Simulation summary

r2SCAN+rVV10 gives Ni2GaSn (P21) a ΔEf of -0.19 eV per atom.

r2SCAN+rVV10 predicts that LiPb4GdTh6Cl36 (#1) (remark: the magnetic order is undecided) has a net magnetization of 0.15 μB per atom.

r2SCAN+rVV10 gives Cd2In2Te5 (#4) a modulus of elasticity in shear of 14 GPa and an E of 36 GPa.

HSE06 hybrid DFT gives BeSi2C3 (#194) a computed smallest direct band-gap energy Eg,dir of 2.89 eV.